{"compound": "non-crystalline In-Ga oxide of metal composition In:Ga = 1:2", "system": "Ga atom (bonded to 4 O; 2.86 Å from the defect) at an O vacancy (charge +2; the missing O was bonded to 2 In and 1 Ga; nearest metals Ga at 2.1 Å, In at 2.2 Å, In at 2.4 Å, Ga at 2.9 Å and Ga at 3.4 Å)", "method": "HSE06 on r2SCAN geometries", "remark": "such values missed their lab check; a learned potential made the glass", "⁷¹Ga quadrupole coupling C_Q (eQV_zz/h) [MHz]": -14.9}
{"compound": "the first transition state in the aqueous cleavage of the Si-N bond of Si(OSiH3)(NH2)2-NHSiH3 (a cluster model of silicon oxynitride) by HF with H3PO4", "system": "3 further explicit waters, etchant at 1 mol/L, its parts already together, associative path; at this point: Si-F forms", "method": "B3LYP-D4/C-PCM", "d(Si–N) for the bond to the leaving group [Å]": 1.701, "imaginary frequency (absolute value) [cm-1]": 102, "interatomic distance r(Si-F) for the developing bond [Å]": 2.422, "entering group–reaction centre–leaving group angle [°]": 79}
{"compound": "F-43m BAs host with germanium incorporated at 1.56% of the boron lattice positions (5.7×10²⁰ cm⁻³)", "system": "neutral dopants in a periodic supercell, undoped r2SCAN lattice parameters", "method": "r2SCAN meta-GGA", "remark": "not checked against measurements", "change in Fermi level penetration into the conduction band caused by the spin–orbit interaction (undoped host, rigid-band model, matched electron concentration) [eV]": -0.001}
{"compound": "HfF4 in amorphous form", "system": "ligand transfer F* + BBr3 → Br* + BFBr2, which hands Br to a top Hf atom (originally bonded to 6 F), cell area 1.39 nm²", "method": "HSE06-D3(BJ)//r2SCAN+rVV10", "remark": "not checked against measurements; one site of one small amorphous model", "adsorption energy before reaction (negative if bound) [eV]": -0.69, "energy change of reaction, separated reactants to products after desorption [eV]": -0.54, "energy change from the separated reactants to the products as adsorbed, desorption not included [eV]": -0.76, "desorption energy (E_des) of the gas-phase product [eV]": 0.22}
{"compound": "non-crystalline In-Zn oxide of metal composition In:Zn = 2:1", "system": "O atom (bonded to 2 In and 2 Zn at 1.90 to 2.34 Å), sample 7, generated by quenching, no defect introduced", "method": "r2SCAN meta-GGA", "remark": "such values missed their lab check; a learned potential made the glass", "¹⁷O NMR quadrupolar coupling parameter C_Q [MHz]": -1.73, "asymmetry parameter η of the electric field gradient tensor": 0.57}
{"compound": "the reaction Ru(Me-amd)2(CO)2* → Ru(Me-amd)(CO)2* + Me-amd* on Al-terminated RuAl(100) precovered with 22.3 Ru per nm²", "system": "1.61 nm² cell, Me-amd: N,N'-dimethylacetamidinate", "method": "RPBE//rev-vdW-DF2", "remark": "an adsorbed state may be short-lived; the surface itself rearranges; the layer rearranges into a higher form than its reference, and a lower one may exist; the search may have missed a lower arrangement of the layer; no saddle, as the path falls straight to the products; the top lies below the separated reactants or products", "energy of the highest point on the proposed path relative to the adsorbed reactant [eV]": -0.25}
{"compound": "bare monoclinic ZrO2(001)", "system": "ordered monolayer of C6H6O (R-OH → RO* + H*, R = phenyl, H* on a surface anion), 2.48 molecules per nm², 2 per cell", "method": "rev-vdW-DF2", "remark": "this kind of calculation missed its lab check", "SAM thickness (uncoated surface's top atom to molecules' top atom, H atoms excluded) [Å]": 4.5}
{"compound": "Al(CH3CH(CH2)CH3)2(Cp)* → Al(CH3CH(CH2)CH3)2* + (Cp)* on the Al/Ir-terminated IrAl(110) surface", "method": "optB88-vdW//rev-vdW-DF2", "remark": "the same calculation in rev-vdW-DF2 missed its lab check; an adsorbate's ring lies on the surface, and has nearly left its metal", "E_TS − E_IS, with the adsorbed reactant as initial state [eV]": 0.20}
{"compound": "Al5O12Y3 garnet", "system": "Gd replacing Al, lattice site of multiplicity 16 and Wyckoff letter a, bonded to 6 O, bond lengths averaging 1.92 Å", "method": "HSE06 hybrid DFT", "remark": "this charge state isn't settled", "shortest Gd–O bond length, q = +2 [Å]": 2.15, "off-center displacement of Gd (charge state +2) [Å]": 0.12, "shortest Gd–O bond length, q = 0 [Å]": 2.21, "off-center displacement of Gd (charge state 0) [Å]": 0.00}
{"compound": "short-circuited CoSi2/o-Hf0.5Zr0.5O2/CoSi2 heterostructure (polar Pca2_1 phase, Si-terminated electrodes, all layers (001)-oriented)", "system": "8 cation planes thick, ordered alloy, fluorite-type CoSi2 strained to fit the film, abrupt single-domain model, polarization counted from cubic fluorite, with 1/2 O removed and 1/2 N added for each outermost cation at its top interface, polarized away from the top interface, planes counted from the interface that the polarization points away from", "method": "r2SCAN+rVV10", "remark": "not checked against measurements; the electrode is strained by up to 5.1%", "g(E_F) for cation layer 1 [per eV per cation]": 0.049, "g(E_F) for cation layer 2 [per eV per cation]": 0.0025, "g(E_F) for cation layer 3 [per eV per cation]": 0.00021, "g(E_F) for cation layer 4 [per eV per cation]": 1.2e-05, "g(E_F) for cation layer 5 [per eV per cation]": 3.4e-05, "g(E_F) for cation layer 6 [per eV per cation]": 0.00046}
{"compound": "cubic In2O3", "system": "Mo-Si pair (Mo_{In}–Si_{In}), charge +2, spin 1, on the In site with 6 O at a mean 2.19 Å and the In site with 6 O at a mean 2.19 Å, about C1 symmetry, nucleus: Si with 4 O at 1.68 to 1.70 Å, part of the defect, 3.38 Å from the atom with the most spin", "method": "HSE06 hybrid DFT", "remark": "the isotropic part lacks core polarization", "²⁹Si A-tensor principal component of least magnitude [MHz]": -1.82, "intermediate-magnitude principal value of the ²⁹Si hyperfine tensor [MHz]": -1.97, "²⁹Si HF tensor principal value A_ii (largest in magnitude) [MHz]": -3.20}
{"compound": "non-crystalline Ga-Zn oxide of metal composition Ga:Zn = 1:1", "system": "Zn atom (bonded to 4 O; 2.11 Å from the defect) at an O vacancy holding one H (charge +1; as H on metal; the missing O was bonded to 1 Ga and 3 Zn; nearest metals Zn at 2.0 Å, Zn at 2.0 Å, Ga at 2.1 Å, Zn at 2.1 Å and Ga at 3.2 Å)", "method": "LAK on r2SCAN geometries", "remark": "such values missed their lab check; a learned potential made the glass; the sign means little, as η is near 1", "C_Q(⁶⁷Zn) [MHz]": 23.1}